Computed values

| crystal | space group | functional | electronic density of states near the Fermi level (within about 0.4 eV) [states/eV per atom] |
|---|---|---|---|
| Ni3 P4 Pd1 Zr3 | Pm, No. 6 | PBEsol | 0.367 |